Relaxed structures from a DFT study of Ni on Al's site in Al7BN8 (Cm)

They can include metastable forms and reference structures, such as a clean host or a free molecule. Learned potentials proposed many of the starting structures, and made any amorphous part.

A periodic cell (Al104B15N120Ni, charge +1, atomic moments summing to 1.8 μB), relaxed in r2SCAN with forces of up to 0.12 eV/Å left:
240
Lattice="9.7746 -9.1373 5.2844 -9.7746 -9.1373 -5.2844 4.8652 -9.1373 -10.5552" pbc="T T T"
Al 0.06 -22.857 -13.138
Al 0.063 -19.792 -13.133
N -1.859 -19.679 -13.069
Al -4.817 -16.739 -13.106
Al 0.061 -13.698 -13.141
N -1.875 -16.928 -13.046
N 0.809 -21.323 -12.293
B -2.458 -18.321 -12.264
N 0.647 -18.279 -12.273
N -4.241 -15.221 -12.268
Al -2.412 -15.211 -12.265
N 0.804 -15.233 -12.297
N 2.967 -21.321 -10.679
N -1.915 -18.28 -10.681
N 2.966 -15.227 -10.68
N -1.914 -12.187 -10.686
Al -0.013 -18.28 -10.555
Al -4.902 -15.226 -10.55
Al -0.012 -12.182 -10.561
N 3.139 -24.369 -10.534
Al 0.12 -21.324 -10.534
N 3.126 -18.274 -10.534
N -1.757 -15.238 -10.55
Al 0.123 -15.231 -10.537
N 3.129 -12.178 -10.536
Al -2.396 -13.74 -9.65
N 5.514 -25.867 -9.614
Al 2.487 -22.875 -9.644
N 5.484 -22.804 -9.633
N 0.605 -19.775 -9.636
Al 2.486 -19.765 -9.645
N 5.49 -19.82 -9.637
N 0.603 -16.78 -9.64
Al 2.485 -16.784 -9.646
N -4.28 -16.727 -9.642
Al -2.401 -16.723 -9.647
N 5.487 -16.722 -9.639
N -4.277 -13.73 -9.641
N 0.603 -13.68 -9.642
Al 2.486 -13.67 -9.648
N 5.489 -13.725 -9.636
N 0.609 -10.684 -9.641
Al 2.489 -10.69 -9.645
N 5.494 -10.622 -9.629
Al 4.943 -22.85 -7.854
Al 0.067 -19.811 -7.857
Al 4.949 -19.785 -7.859
Al 9.835 -19.81 -7.852
Al 4.949 -16.763 -7.86
Al 0.068 -16.741 -7.861
Al 9.835 -16.741 -7.853
Al -4.813 -13.691 -7.861
Al 0.068 -13.718 -7.862
Al 4.948 -13.697 -7.859
Al -4.811 -10.669 -7.864
Al 4.944 -10.68 -7.852
Al 0.07 -10.648 -7.862
N 3.032 -22.968 -7.797
N 7.918 -22.727 -7.804
N 7.916 -19.927 -7.802
N 3.032 -19.674 -7.801
N 3.032 -16.878 -7.804
N -1.85 -16.628 -7.806
N 7.916 -16.629 -7.801
N -1.849 -13.833 -7.808
N 7.917 -13.834 -7.8
N 3.031 -13.579 -7.804
N -6.73 -10.771 -7.795
N 3.033 -10.784 -7.801
N -1.848 -10.535 -7.808
N 3.043 -7.493 -7.801
N 0.654 -21.321 -6.99
Al 2.494 -21.318 -6.979
N 5.702 -21.32 -7.015
B 7.33 -21.314 -6.993
N 10.422 -21.324 -6.994
N 0.818 -18.275 -7.018
B 2.448 -18.275 -7.002
N 5.54 -18.274 -6.998
Al 7.38 -18.276 -6.982
N 10.592 -18.275 -7.008
N -4.067 -15.228 -7.02
B -2.437 -15.23 -7.004
N 0.655 -15.229 -6.999
Al 2.496 -15.229 -6.99
N 5.703 -15.23 -7.019
B 7.333 -15.232 -6.999
N 10.423 -15.23 -6.988
B -7.318 -12.174 -7
N -4.227 -12.179 -6.998
Al -2.385 -12.183 -6.988
N 0.818 -12.183 -7.019
B 2.447 -12.184 -7.001
N 5.539 -12.187 -6.993
Al 7.379 -12.197 -6.974
N 5.696 -9.15 -7.006
N -4.059 -9.133 -7.029
B -2.427 -9.137 -7.01
N 0.654 -9.136 -6.994
Al 2.493 -9.141 -6.98
N 2.978 -18.275 -5.403
N 12.763 -18.262 -5.385
N -1.907 -15.229 -5.406
N 7.86 -15.231 -5.4
N -6.787 -12.164 -5.401
N 2.977 -12.18 -5.402
N -1.913 -9.137 -5.403
N 2.975 -6.09 -5.396
N 3.134 -21.318 -5.252
Al 5.011 -21.319 -5.256
Al 0.126 -18.275 -5.261
Al 4.879 -18.275 -5.282
N 8.018 -18.275 -5.256
Al 9.893 -18.273 -5.253
Al -0.008 -15.228 -5.284
N 3.134 -15.226 -5.264
Al 5.012 -15.228 -5.263
Al 9.759 -15.228 -5.274
Al -4.885 -12.181 -5.281
N -1.748 -12.185 -5.262
Al 0.129 -12.181 -5.262
Al 4.876 -12.185 -5.278
N 8.017 -12.186 -5.25
Al -9.753 -9.137 -5.285
N -6.59 -9.127 -5.261
Al -4.701 -9.138 -5.265
Al -0.008 -9.136 -5.278
N 3.13 -9.136 -5.255
Al 0.13 -6.089 -5.256
Al 5.005 -9.142 -5.246
N 0.615 -19.819 -4.355
Al 2.495 -19.825 -4.368
N 5.496 -19.771 -4.358
Al 7.377 -19.765 -4.368
Al -2.391 -16.783 -4.373
N 5.497 -16.777 -4.364
Al 7.379 -16.784 -4.368
N 0.613 -16.726 -4.365
Al 2.493 -16.718 -4.385
N 10.38 -16.725 -4.352
Al 12.257 -16.715 -4.358
N -4.271 -13.679 -4.362
Al -2.39 -13.674 -4.373
N 0.615 -13.731 -4.366
Al 2.494 -13.736 -4.378
N 5.497 -13.682 -4.36
Al 7.379 -13.678 -4.363
N 10.382 -13.734 -4.351
N -4.264 -10.687 -4.357
Al -2.38 -10.698 -4.367
N 5.496 -10.69 -4.355
Al 7.376 -10.7 -4.357
N 0.61 -10.633 -4.361
Al 2.491 -10.627 -4.367
Ni -7.237 -7.618 -4.356
N -4.261 -7.588 -4.361
Al -2.369 -7.578 -4.366
N 0.609 -7.639 -4.358
Al 2.49 -7.646 -4.363
N 0.612 -4.541 -4.356
Al 2.492 -4.532 -4.361
Al -7.273 -10.621 -4.346
Al 0.07 -16.762 -2.59
Al 9.843 -16.762 -2.573
Al 4.963 -16.738 -2.59
Al 0.07 -13.685 -2.592
Al 4.963 -13.717 -2.583
Al 9.843 -13.694 -2.573
Al 0.078 -10.669 -2.582
Al 4.958 -10.649 -2.577
Al -4.781 -7.635 -2.588
Al 0.078 -7.6 -2.579
Al 4.959 -7.625 -2.578
Al 0.075 -4.576 -2.579
N -1.841 -16.876 -2.526
N 7.926 -16.876 -2.52
N 3.041 -16.616 -2.537
N 3.042 -13.832 -2.527
N -1.843 -13.58 -2.525
N 7.924 -13.579 -2.518
N -1.841 -10.785 -2.523
N 7.924 -10.787 -2.516
N 3.041 -10.535 -2.523
N 3.041 -7.737 -2.52
N -1.842 -7.49 -2.521
N -1.846 -4.695 -2.525
N 3.043 -4.433 -2.516
N 0.823 -15.226 -1.756
B 2.443 -15.236 -1.772
N 0.671 -18.264 -1.712
Al 2.504 -18.249 -1.717
Al -2.376 -15.228 -1.707
N 5.548 -15.231 -1.718
Al 7.393 -15.228 -1.704
N 10.596 -15.229 -1.73
B 12.224 -15.222 -1.71
B -2.426 -12.184 -1.722
N 0.663 -12.183 -1.719
Al 2.501 -12.182 -1.708
N 5.707 -12.185 -1.736
B 7.339 -12.183 -1.715
Al -2.374 -9.14 -1.703
N 0.825 -9.135 -1.739
B 2.455 -9.136 -1.72
N 5.545 -9.137 -1.714
Al 7.386 -9.137 -1.701
B -2.423 -6.092 -1.721
N 0.662 -6.087 -1.717
Al 2.502 -6.086 -1.704
Al -2.376 -3.043 -1.707
N 0.829 -3.039 -1.736
N 2.969 -15.223 -0.182
N 7.865 -12.182 -0.116
N 2.986 -9.138 -0.124
Al 0.147 -15.194 0.001
Al 4.905 -15.242 -0.004
N 8.025 -15.225 0.023
Al -0.001 -12.172 -0.005
N 3.143 -12.194 0.018
Al 5.022 -12.184 0.022
Al 9.767 -12.181 0.01
Al 0.138 -9.135 0.02
Al 4.886 -9.138 0.002
N 8.024 -9.137 0.025
Al 0.003 -6.087 -0.001
N 3.143 -6.087 0.019
Al 5.02 -6.091 0.023
Al 0.14 -3.039 0.021
Al 2.486 -13.66 0.927
N 5.496 -13.74 0.916
Al 7.386 -13.737 0.915
Al 2.504 -10.692 0.909
N 5.503 -10.636 0.924
Al 7.386 -10.626 0.917
Al 2.503 -7.579 0.91
N 5.503 -7.641 0.922
Al 2.504 -4.598 0.913
Al 9.853 -10.644 2.707
N 7.937 -10.53 2.764
B 7.356 -9.132 3.559

A periodic cell (Al104B15N120Ni, charge +3, atomic moments summing to 1.7 μB), relaxed in r2SCAN with forces of up to 0.21 eV/Å left:
240
Lattice="9.7746 -9.1373 5.2844 -9.7746 -9.1373 -5.2844 4.8652 -9.1373 -10.5552" pbc="T T T"
N -1.492 -15.955 -13.638
Al 0.067 -22.851 -13.147
Al 0.072 -19.775 -13.126
Al -4.809 -16.754 -13.114
Al 0.104 -13.61 -13.098
N -1.887 -19.681 -13.019
N 0.803 -21.308 -12.293
N 0.609 -18.217 -12.304
N -4.203 -15.231 -12.295
N 0.867 -15.151 -12.277
Al -2.402 -14.974 -12.24
B -2.583 -18.717 -12.043
N 2.97 -21.324 -10.682
N -1.94 -18.337 -10.711
N 2.983 -15.213 -10.671
N 3.157 -24.36 -10.553
Al -0.011 -18.276 -10.573
Al -4.896 -15.222 -10.562
N -1.747 -15.237 -10.57
N -1.914 -12.138 -10.642
Al 0.117 -21.329 -10.534
N 3.118 -18.277 -10.543
Al 0.138 -15.211 -10.536
N 3.139 -12.161 -10.528
Al -0.012 -12.146 -10.543
Al 2.482 -22.875 -9.653
N 0.595 -19.769 -9.654
Al 2.482 -19.765 -9.652
N 0.59 -16.777 -9.661
Al 2.486 -16.781 -9.658
N -4.28 -16.727 -9.657
Al -2.412 -16.719 -9.668
N -4.266 -13.729 -9.656
Al 2.487 -13.654 -9.652
N 5.446 -25.919 -9.646
N 5.523 -22.83 -9.638
N 5.498 -19.83 -9.64
N 5.49 -16.729 -9.644
Al -2.385 -13.719 -9.638
N 0.602 -13.661 -9.644
N 5.496 -13.725 -9.638
N 0.606 -10.657 -9.629
Al 2.473 -10.68 -9.649
N 5.494 -10.627 -9.635
Al 4.931 -22.84 -7.854
Al 0.073 -19.808 -7.866
Al 4.95 -19.77 -7.86
Al 4.947 -16.759 -7.869
Al 0.063 -16.739 -7.876
Al 9.831 -16.723 -7.86
Al -4.81 -13.688 -7.872
Al 0.068 -13.709 -7.866
Al 4.943 -13.703 -7.866
Al -4.811 -10.666 -7.871
Al 4.915 -10.714 -7.877
Al 0.063 -10.635 -7.86
N 3.04 -22.968 -7.808
N 7.921 -19.858 -7.793
Al 9.84 -19.767 -7.849
N 3.03 -19.669 -7.815
N 3.028 -16.876 -7.82
N -1.854 -16.631 -7.833
N 7.917 -16.605 -7.803
N -1.848 -13.829 -7.809
N 7.925 -13.841 -7.81
N 3.029 -13.568 -7.811
N -6.728 -10.758 -7.809
N 3.028 -10.78 -7.807
N -1.853 -10.518 -7.799
N 3.065 -7.497 -7.802
N 7.945 -22.502 -7.684
N 0.66 -21.32 -7.006
Al 2.499 -21.313 -6.988
N 5.702 -21.298 -7.013
N 10.451 -21.253 -6.962
B 7.351 -21.223 -6.953
N 0.818 -18.271 -7.035
B 2.448 -18.277 -7.026
N 5.536 -18.26 -6.997
Al 7.376 -18.235 -6.978
N 10.592 -18.245 -7.01
N -4.065 -15.225 -7.033
B -2.44 -15.223 -7.017
N 0.653 -15.227 -7.015
Al 2.491 -15.226 -7.021
N 5.702 -15.226 -7.024
B 7.333 -15.238 -7.007
N 10.422 -15.217 -6.988
Al 7.37 -12.269 -6.957
B -7.315 -12.172 -7.008
N -4.228 -12.175 -7.004
Al -2.388 -12.175 -6.993
N 0.816 -12.174 -7.024
B 2.441 -12.178 -7.015
N 5.537 -12.193 -6.992
N 5.741 -9.196 -6.986
N -4.068 -9.127 -7.035
B -2.416 -9.137 -7.011
N 0.661 -9.127 -7.002
Al 2.491 -9.138 -6.987
N 2.982 -18.282 -5.426
N 12.742 -18.263 -5.4
N -1.912 -15.229 -5.42
N 7.855 -15.227 -5.402
N -6.785 -12.171 -5.4
N 2.98 -12.168 -5.417
N -1.874 -9.164 -5.421
N 2.984 -6.089 -5.407
N 3.14 -21.317 -5.263
Al 5.016 -21.306 -5.258
Al 0.12 -18.275 -5.281
Al 4.882 -18.268 -5.285
N 8.016 -18.254 -5.252
Al 9.893 -18.254 -5.253
Al -0.019 -15.228 -5.306
N 3.132 -15.223 -5.292
Al 5.011 -15.228 -5.275
Al 9.755 -15.226 -5.277
Al -4.885 -12.187 -5.29
N -1.758 -12.185 -5.265
Al 0.113 -12.175 -5.274
Al 4.874 -12.189 -5.274
N -6.592 -9.158 -5.281
Al 0.017 -9.151 -5.288
Al -4.671 -9.139 -5.27
N 3.121 -9.139 -5.257
Al 0.153 -6.077 -5.266
N 8.01 -12.201 -5.243
Al 4.977 -9.146 -5.214
Al 2.483 -16.735 -4.468
Al 2.476 -13.717 -4.459
N 0.621 -19.811 -4.37
Al 2.499 -19.827 -4.383
N 5.493 -19.757 -4.359
Al -2.398 -16.777 -4.384
N 5.487 -16.764 -4.355
Al 7.375 -16.773 -4.366
N 0.613 -16.724 -4.381
N 10.392 -16.71 -4.352
Al 12.268 -16.71 -4.366
N -4.274 -13.679 -4.369
Al -2.399 -13.677 -4.388
N 0.606 -13.73 -4.381
N 5.487 -13.688 -4.352
Al 7.373 -13.694 -4.356
N 10.381 -13.734 -4.354
Al -7.282 -10.652 -4.357
N -4.285 -10.689 -4.352
Al -2.382 -10.699 -4.371
N 0.613 -10.644 -4.356
Al 2.487 -10.632 -4.363
Ni -7.349 -7.776 -4.366
N -4.089 -7.641 -4.396
Al -2.244 -7.604 -4.39
N 0.599 -7.638 -4.361
Al 2.486 -7.643 -4.369
N 0.623 -4.531 -4.362
Al 2.503 -4.526 -4.37
Al 7.374 -19.734 -4.349
N 5.494 -10.695 -4.348
Al 7.369 -10.75 -4.307
Al 0.047 -16.79 -2.619
Al 9.843 -16.755 -2.579
Al 4.973 -16.724 -2.584
N 3.013 -16.567 -2.57
N 3.008 -13.888 -2.567
Al 0.041 -13.658 -2.618
Al 4.963 -13.726 -2.578
Al 9.845 -13.696 -2.576
Al 0.073 -10.665 -2.58
Al 4.951 -10.653 -2.567
Al 0.094 -7.598 -2.569
Al 4.958 -7.622 -2.582
Al -4.548 -7.518 -2.648
Al 0.108 -4.568 -2.578
N -1.842 -16.862 -2.536
N 7.917 -16.863 -2.516
N -1.853 -13.576 -2.535
N 7.916 -13.585 -2.515
N -1.853 -10.779 -2.523
N 7.927 -10.794 -2.504
N 3.039 -10.561 -2.52
N 3.042 -7.745 -2.532
N -1.83 -7.473 -2.511
N -1.802 -4.664 -2.505
N 3.047 -4.427 -2.524
B 2.334 -15.226 -2.232
N 0.878 -15.226 -1.804
N 0.667 -18.263 -1.722
Al 2.492 -18.254 -1.737
Al -2.386 -15.223 -1.717
N 5.507 -15.222 -1.662
Al 7.388 -15.223 -1.695
N 10.609 -15.228 -1.738
B 12.231 -15.222 -1.714
B -2.43 -12.177 -1.722
N 0.654 -12.19 -1.719
Al 2.485 -12.198 -1.7
N 5.699 -12.194 -1.732
B 7.345 -12.189 -1.707
Al -2.375 -9.13 -1.708
N 0.829 -9.141 -1.739
B 2.456 -9.138 -1.718
N 5.546 -9.137 -1.725
Al 7.386 -9.132 -1.707
N 0.678 -6.084 -1.717
Al 2.516 -6.088 -1.711
B -2.373 -6.038 -1.701
Al -2.354 -3.009 -1.698
N 0.841 -3.028 -1.739
N 7.878 -12.17 -0.121
N 2.992 -9.138 -0.134
Al 0.156 -15.209 -0.015
N 8.047 -15.204 0.021
Al 0 -12.178 -0.001
N 3.154 -12.222 0.022
Al 5.044 -12.174 0.031
Al 9.781 -12.172 -0.004
Al 0.137 -9.139 0.018
Al 4.891 -9.127 -0.005
N 8.023 -9.127 0.016
Al 0.017 -6.088 0
N 3.146 -6.09 0.013
Al 5.019 -6.09 0.012
Al 0.144 -3.049 0.014
Al 5.103 -15.245 0.114
Al 7.453 -13.709 0.939
Al 2.517 -10.669 0.909
N 5.504 -10.622 0.922
Al 7.388 -10.613 0.912
Al 2.506 -7.579 0.906
N 5.502 -7.633 0.917
Al 2.508 -4.609 0.905
N 3.351 -15.284 0.981
N 5.566 -13.688 0.966
Al 2.492 -13.531 1.111
Al 9.858 -10.646 2.687
N 7.946 -10.51 2.753
B 7.345 -9.122 3.552
Al 9.751 -9.169 5.257

A periodic cell (Al104B15N120Ni, charge -3), relaxed in r2SCAN:
240
Lattice="9.7746 -9.1373 5.2844 -9.7746 -9.1373 -5.2844 4.8652 -9.1373 -10.5552" pbc="T T T"
Al 0.009 -13.706 -13.154
Al 0.059 -22.849 -13.138
Al 0.057 -19.781 -13.145
N -1.846 -19.721 -13.078
Al -4.792 -16.735 -13.141
N -1.856 -16.995 -12.843
Al -2.395 -15.238 -12.392
N 0.824 -21.323 -12.296
N 0.647 -18.267 -12.29
N -4.25 -15.21 -12.263
N 0.803 -15.233 -12.313
B -2.444 -18.251 -12.241
N 2.974 -21.303 -10.681
N 2.967 -15.229 -10.683
N 3.098 -24.328 -10.557
N -1.924 -18.307 -10.6
Al -0.032 -18.269 -10.578
Al -4.891 -15.22 -10.563
N -1.781 -15.205 -10.571
Al 0.087 -15.229 -10.57
N -1.923 -12.153 -10.648
Al -0.028 -12.179 -10.566
Al 0.126 -21.311 -10.541
N 3.123 -18.262 -10.54
N 3.123 -12.19 -10.55
Al 2.489 -19.753 -9.652
Al 2.471 -16.775 -9.656
Al -2.397 -16.704 -9.675
Al -2.403 -13.732 -9.667
N 0.596 -13.682 -9.653
Al 2.476 -13.676 -9.662
Al 2.484 -10.69 -9.67
N 5.244 -25.933 -9.627
Al 2.489 -22.861 -9.647
N 5.462 -22.812 -9.634
N 0.613 -19.764 -9.641
N 5.479 -19.81 -9.631
N 0.593 -16.768 -9.648
N -4.282 -16.721 -9.639
N 5.484 -16.719 -9.634
N -4.286 -13.716 -9.636
N 5.488 -13.734 -9.638
N 0.601 -10.684 -9.645
N 5.485 -10.646 -9.637
Al 4.952 -22.85 -7.855
Al 0.07 -19.804 -7.867
Al 4.949 -19.774 -7.851
Al 9.818 -19.81 -7.86
Al 4.945 -16.753 -7.857
Al 0.059 -16.728 -7.872
Al 9.831 -16.739 -7.858
Al -4.814 -13.681 -7.861
Al 0.064 -13.708 -7.874
Al 4.95 -13.69 -7.861
Al 4.957 -10.661 -7.862
Al 0.067 -10.638 -7.868
N 3.028 -22.954 -7.802
N 7.911 -19.874 -7.793
N 3.027 -19.658 -7.799
N 3.026 -16.869 -7.806
N -1.856 -16.609 -7.804
N 7.915 -16.615 -7.8
N -1.854 -13.823 -7.806
N 7.916 -13.84 -7.796
N 3.034 -13.583 -7.828
N -6.741 -10.803 -7.817
N 3.031 -10.76 -7.834
Al -4.823 -10.652 -7.849
N -1.846 -10.528 -7.804
N 7.888 -22.587 -7.733
N 3.017 -7.46 -7.75
N 0.656 -21.313 -6.994
Al 2.498 -21.317 -6.985
N 5.678 -21.296 -7.005
B 7.336 -21.312 -6.994
N 10.409 -21.323 -6.998
N 0.811 -18.265 -7.023
B 2.443 -18.267 -7.003
N 5.532 -18.258 -6.983
Al 7.378 -18.254 -6.972
N 10.565 -18.276 -7.019
N -4.066 -15.217 -7.018
B -2.434 -15.219 -7.008
N 0.652 -15.22 -7.002
Al 2.495 -15.216 -6.991
N 5.703 -15.228 -7.015
B 7.347 -15.226 -7.001
N 10.421 -15.227 -7.001
B -7.312 -12.18 -6.998
N -4.228 -12.171 -6.995
Al -2.387 -12.173 -6.986
N 0.806 -12.172 -7.033
N 5.537 -12.183 -6.998
Al 7.38 -12.186 -6.98
B 2.458 -12.139 -7.021
N 5.68 -9.153 -6.987
N -4.046 -9.126 -7.021
B -2.427 -9.131 -6.998
N 0.663 -9.135 -6.997
Al 2.507 -9.122 -6.979
N 2.974 -12.138 -5.509
N 2.966 -18.261 -5.397
N 12.721 -18.302 -5.438
N -1.907 -15.223 -5.402
N 7.889 -15.241 -5.401
N -6.797 -12.184 -5.406
N -1.865 -9.147 -5.413
N 2.978 -6.081 -5.383
N 3.128 -21.311 -5.256
Al 5.007 -21.305 -5.253
Al 0.118 -18.275 -5.267
Al 4.868 -18.26 -5.267
Al -0.007 -15.22 -5.283
N 3.131 -15.21 -5.26
Al 5.015 -15.216 -5.253
Al 9.794 -15.238 -5.269
Al -4.9 -12.164 -5.277
N -1.741 -12.18 -5.263
Al 0.133 -12.179 -5.265
Al 4.875 -12.194 -5.276
N 8.028 -12.18 -5.251
N -6.593 -9.158 -5.279
Al -9.765 -9.14 -5.281
Al -4.78 -9.135 -5.252
Al 0.019 -9.142 -5.278
Al 0.132 -6.086 -5.259
N 8.019 -18.256 -5.244
Al 9.909 -18.261 -5.248
N 3.128 -9.134 -5.244
Al 5.007 -9.141 -5.246
N 0.607 -19.82 -4.366
Al 2.488 -19.824 -4.362
Al 7.372 -19.747 -4.355
Al -2.397 -16.781 -4.376
Al 7.373 -16.771 -4.351
N 0.595 -16.727 -4.369
Al 2.474 -16.699 -4.366
N 10.431 -16.726 -4.351
Al 12.371 -16.718 -4.357
N -4.268 -13.674 -4.362
Al -2.382 -13.665 -4.366
N 0.625 -13.729 -4.373
Al 2.516 -13.65 -4.434
N 5.564 -13.686 -4.396
Al 7.415 -13.683 -4.373
N 10.378 -13.723 -4.351
N -4.242 -10.694 -4.36
Al -2.379 -10.684 -4.372
Al -7.266 -10.55 -4.357
N 0.63 -10.642 -4.353
N -4.183 -7.626 -4.387
Al -2.356 -7.591 -4.38
N 0.622 -7.636 -4.357
Al 2.505 -7.635 -4.36
N 0.622 -4.54 -4.357
Al 2.502 -4.531 -4.362
N 5.487 -19.755 -4.349
N 5.481 -16.765 -4.342
N 5.473 -10.698 -4.339
Al 7.364 -10.709 -4.338
Al 2.515 -10.636 -4.35
Ni -7.059 -7.166 -4.079
N 3.204 -13.339 -2.812
Al -4.894 -7.619 -2.652
Al 0.033 -16.81 -2.593
Al 9.864 -16.755 -2.581
Al 0.132 -13.71 -2.578
Al 4.978 -13.65 -2.615
Al 9.843 -13.693 -2.571
Al 0.083 -10.673 -2.575
Al 4.937 -10.651 -2.561
Al 0.078 -7.597 -2.579
Al 4.96 -7.614 -2.58
Al 0.066 -4.58 -2.584
N -1.866 -16.883 -2.536
N 7.938 -16.863 -2.519
N 2.996 -16.664 -2.515
Al 4.946 -16.719 -2.549
N -1.811 -13.584 -2.533
N 7.934 -13.578 -2.517
N -1.829 -10.779 -2.525
N 7.934 -10.779 -2.505
N 3.023 -10.42 -2.482
N 3.047 -7.697 -2.519
N -1.825 -7.484 -2.526
N -1.847 -4.696 -2.536
N 3.046 -4.439 -2.52
N 0.65 -18.301 -1.73
N 0.803 -15.306 -1.742
Al -2.377 -15.22 -1.715
N 5.523 -15.195 -1.714
Al 7.366 -15.218 -1.697
N 10.591 -15.22 -1.727
B 12.226 -15.244 -1.713
B -2.412 -12.174 -1.72
N 0.672 -12.182 -1.71
N 5.751 -12.154 -1.715
B 7.341 -12.164 -1.696
Al 2.524 -12.109 -1.704
Al -2.389 -9.124 -1.717
N 0.818 -9.123 -1.736
B 2.466 -9.122 -1.729
N 5.544 -9.126 -1.714
Al 7.383 -9.128 -1.709
B -2.447 -6.099 -1.741
N 0.664 -6.083 -1.715
Al 2.505 -6.073 -1.7
Al -2.394 -3.056 -1.717
N 0.82 -3.053 -1.743
Al 2.496 -18.318 -1.643
B 2.318 -15.595 -1.561
N 2.966 -15.126 -0.365
N 7.878 -12.186 -0.107
N 2.982 -9.125 -0.103
Al 4.799 -15.287 0.041
N 8.038 -15.222 0.02
Al 0.015 -12.185 0.005
N 3.119 -12.199 0.047
Al 4.989 -12.203 0.022
Al 9.768 -12.186 0.007
Al 0.135 -9.13 0.019
Al 4.876 -9.139 0.002
N 8.015 -9.137 0.022
Al -0.003 -6.087 -0.002
N 3.142 -6.085 0.026
Al 5.018 -6.082 0.023
Al 0.143 -3.043 0.02
Al 0.13 -15.25 0.057
Al 2.498 -13.795 0.942
N 5.483 -13.744 0.914
Al 7.356 -13.749 0.909
Al 2.5 -10.704 0.925
N 5.496 -10.639 0.915
Al 7.374 -10.636 0.908
Al 2.501 -7.577 0.914
N 5.499 -7.636 0.916
Al 2.503 -4.587 0.911
Al 9.838 -10.664 2.699
N 7.92 -10.55 2.744
B 7.332 -9.151 3.571
